Q: What does r2SCAN meta-GGA give for a Zn atom (bonded to 5 O; 3.92 Å from the defect) at an O vacancy (charge +2; the missing O was bonded to 2 In and 2 Zn; nearest metals In at 1.8 Å, Zn at 2.0 Å, Zn at 2.3 Å, In at 3.0 Å and Ga at 3.3 Å) in amorphous In-Ga-Zn oxide (In:Ga:Zn = 2:3:1) (remark: not checked against measurements; a learned potential made the glass; without the cell's charged background, about 0.2 eV higher per unit of positive charge; with the core hole its sign may differ)?
A: The initial-state chemical shift of the Zn 1s binding energy from its mean in the defect-free film is 0.32 eV and the Zn 1s BE shift (initial state only, same atom, defective minus pristine) is -0.19 eV.

Task: estimate the TASK result for germanium on the gallium site near the interface of Si3N4 on polar-face GaN (3.2 Å deep in GaN, interface 1, Ga-face (0001) GaN/Si3N4) (remark: one site in one model; one charge is only metastable; the same calculation in HSE06 missed its lab check).
Answer: +1/0 CTL relative to the GaN VBM 3.37 eV